Computed values

Q: What does PET-OMAD-S (machine-learned potential) give for tetragonal IrV [I41/amd, no. 141]?
A: The formation energy is -0.45 eV atom⁻¹.

Q: What does DFT (PBEsol) give for rhombohedral ordered Ba0.5Sr0.5S0.5Te0.5 [R3m, no. 160]?
A: The formation energy is -1.94 eV atom⁻¹.

Q: What does r²SCAN+D3(BJ) give for rhombohedral Mg2Pd3Sn2 [R3m, no. 160]?
A: The formation energy is -0.66 eV atom⁻¹.

Task: estimate the DFT (PBEsol) result for tetragonal N4Ta3V3 [P4mm, no. 99].
Answer: formation energy -1.06 eV atom⁻¹